Q: What does r²SCAN+rVV10 give for RbLi2BiCl6 [R-3]?
A: The energy of formation is -1.8 eV/atom.

Task: estimate the r²SCAN+rVV10 result for Pd₂Sr₈N [C2/m].
Answer: energy of formation -0.4 eV/atom

Q: What does r²SCAN+U give for Na2PuCl5 [Cmcm]?
A: The energy of formation is -2.2 eV/atom.

Task: estimate the DFT-r2SCAN result for Au₂Ca₂Sr [P4/mbm].
Answer: energy of formation -0.7 eV/atom